{"compound": "cobaltite (cobalt sulfarsenide)", "expt.": "band gap 0.5 eV (cobaltite)", "method": "DD-r2SCANH with spin-orbit coupling", "calculated band gap [eV]": 1.41}
{"compound": "trigonal Sn₃GeO₈", "space_group": "P3₂21", "method": "DD-RSH-CAM with spin-orbit coupling", "calculated excess of the least direct gap over the band gap by DD-RSH-CAM [eV]": 0.00}
{"compound": "orthorhombic Fe₅Ir", "space_group": "Cmmm", "system": "(112) surface plane", "method": "DFT-r2SCAN", "work function [eV]": 4.05}
{"compound": "tetragonal BaIn₂Al₂", "space_group": "I4/mmm", "system": "(001) surface plane", "method": "DFT-r2SCAN", "surface energy [J/m2]": 0.80}
{"compound": "tetragonal PbSbO₂Cl", "space_group": "I4mm", "method": "ensemble Monte Carlo (on r2SCAN's valleys corrected by HSE06)", "mean velocity of electrons over their first 50 nm at 100 kV/cm [10⁷ cm/s]": 0.40, "drift velocity of electrons at 100 kV/cm [10⁷ cm/s]": 0.41}
{"compound": "tetragonal Ba₄ZrNb₉O₁₈", "space_group": "I4/mmm", "method": "DFT-r2SCAN", "root-mean-square Fermi velocity [10⁵ m/s]": 4.96, "plasma frequency along a [eV]": 3.13, "plasma frequency along b [eV]": 3.13, "plasma frequency along c [eV]": 0.92}
{"compound": "Co2Ge3O8", "space_group": "Pmn21", "method": "DFT-r2SCAN", "largest atomic moment [μB]": 2.56, "magnetisation [T]": 0.00, "lead of parallel spins over the best other order [meV per magnetic atom]": -7}
{"compound": "rhombohedral BiScS₃", "space_group": "R3c", "method": "rev-vdW-DF2", "density [g/cm³]": 4.90, "energy above competing phases [meV/atom]": 42}
{"compound": "Li5F2", "space_group": "R-3m", "system": "(0001) surface", "method": "r2SCAN+rVV10", "surface energy [J/m2]": 0.85}
{"compound": "rhombohedral boron monosulfide", "space_group": "R3m", "method": "MPB, on r2SCAN with the gap of HSE06", "shortest wavelength at which a waveguide's dispersion is anomalous [nm]": 509}
{"compound": "orthorhombic CdAsP", "space_group": "Pna2₁", "method": "DFT-r2SCAN", "energy of formation [eV/atom]": -0.15}
{"compound": "tetragonal HfCd", "space_group": "P4/nmm", "method": "r2SCAN+rVV10, from the Fermi surface", "mean plasma frequency [eV]": 4.63}
{"compound": "Sr2CuGa7", "space_group": "P-4m2", "system": "(110) surface", "method": "DFT-r2SCAN", "work function [eV]": 3.55}
{"compound": "cubic Ga₄GeS₄", "space_group": "Pa3̄", "system": "(111) surface plane", "method": "DFT-r2SCAN", "surface energy [J/m2]": 0.64}
{"compound": "rhombohedral Ca₂RhCu₃", "space_group": "R3̄m", "method": "DFT-r2SCAN", "width of the hyperbolic range of photon energy [eV]": 0.00, "chroma C*": 3, "lightness L*": 83, "redness a*": 0.00, "yellowness b*": 3, "least plasma energy over polarisations [eV]": 4.06}
{"compound": "orthorhombic NdRhCu", "space_group": "Imma", "system": "(013) surface plane", "method": "DFT-r2SCAN", "surface energy [J/m2]": 1.30}
{"compound": "hexagonal VCrB₄", "space_group": "P6/mmm", "method": "DFT-r2SCAN", "density [g/cm³]": 5.15, "energy above competing phases [meV/atom]": 0, "cohesive energy [eV/atom]": 6.05, "states at Fermi level [per eV per atom]": 0.32}
{"compound": "hexagonal NaBeAs", "space_group": "P6₃/mmc", "method": "r2SCAN+rVV10", "shear modulus [GPa]": 39, "Young's modulus [GPa]": 92}
{"compound": "NOF", "space_group": "P21/m", "method": "optB86b-vdW", "calculated band gap [eV]": 2.89}
{"compound": "Mg3ZnTe4", "space_group": "I-42m", "system": "temperature: 300", "method": "r2SCAN+rVV10", "lattice thermal conductivity along c at 300 K by the Boltzmann equation in r2SCAN [W/(m K)]": 10.84}
{"compound": "4H-SrMnO3", "space_group": "P63/mmc", "method": "r2SCAN+U", "density [g/cm³]": 5.42, "energy above competing phases [meV/atom]": -30}
{"compound": "pyrite-type CdS₂", "method": "DFT-r2SCAN", "lattice thermal conductivity along a at 300 K by the Boltzmann equation in r2SCAN [W/(m K)]": 2.84, "lattice thermal conductivity along b at 300 K by the Boltzmann equation in r2SCAN [W/(m K)]": 2.84, "lattice thermal conductivity along c at 300 K by the Boltzmann equation in r2SCAN [W/(m K)]": 2.84, "free path beyond which half of the heat is carried at 300 K by the Boltzmann equation in r2SCAN [nm]": 43.0, "mean lattice thermal conductivity with one isotope of each element at 300 K by the Boltzmann equation in r2SCAN [W/(m K)]": 2.86, "share of the heat-carrying phonons' scattering that is by four-phonon collisions at 300 K by the Boltzmann equation in r2SCAN [%]": 9.8}
{"compound": "RbLa2Mn2O7", "space_group": "I4/mmm", "method": "PBEsol+DMFT at 600 K", "resistivity's change with a tenth of the assumed scattering rate [%]": 8, "paramagnet's electronic thermal conductivity at 600 K by DMFT [W/(m K)]": 1.6, "paramagnet's power factor at 600 K by DMFT [μW/(cm K²)]": 0.3}
{"compound": "tetragonal Y₄S₅", "space_group": "I4/m", "method": "DFT (LDA)", "energy of formation [eV/atom]": -2.24}
{"compound": "tetragonal HfTa₂N", "space_group": "P4/nmm", "method": "r2SCAN+DMFT at 600 K with no U on the anions, paramagnetic, from the conductivity under 0.5 eV", "plasma energy of the conductivity under 0.5 eV by DMFT [eV]": 5.52}
{"compound": "monoclinic Li₄CrSbO₆", "space_group": "C2", "method": "r2SCAN+U, from the elastic constants", "longitudinal sound speed of a polycrystal [km/s]": 6.76, "shear sound speed of a polycrystal [km/s]": 3.99, "Debye temperature from the elastic constants [K]": 615}
{"compound": "orthorhombic Sr₂Ag₅Al₅", "space_group": "Pmmm", "method": "linear response in PBEsol", "electron-phonon coupling λ": 0.40}
{"compound": "orthorhombic neodymium gallate", "space_group": "Pnma", "method": "harmonic phonons in HSE06 (as a correction to r2SCAN's)", "mean phonon frequency by HSE06 [cm⁻¹]": 328.8, "zero-point energy by HSE06 [meV per atom]": 61.1, "lowest phonon among the waves that double the cell (negative if imaginary) by HSE06 [cm⁻¹]": 70, "highest phonon by HSE06 [cm⁻¹]": 698}
{"compound": "hexagonal Nb₄AlC₂", "space_group": "P6₃/mmc", "method": "DFT-r2SCAN", "density [g/cm³]": 6.94, "energy above competing phases [meV/atom]": 59, "cohesive energy [eV/atom]": 6.90, "states at Fermi level [per eV per atom]": 0.57}
{"compound": "BaTiNb4O13", "space_group": "Cmcm", "method": "r2SCANh", "calculated band gap [eV]": 3.46}
{"compound": "orthorhombic MgAl₂SiN₄", "space_group": "Pmn2₁", "method": "DFT-HSE06", "calculated least direct gap [eV]": 5.66}
{"compound": "tetragonal ScTi₂Al₅", "space_group": "I4/mmm", "system": "(114) surface plane", "method": "DFT-r2SCAN", "surface energy [J/m2]": 1.57}